First-principles data

formula  symmetry  functional  formation energy per atom [eV/atom]
Au5Cu  P-62m, hexagonal  r²SCAN  0.0
LuMnF5  C2/c  r2SCAN+U  -3.7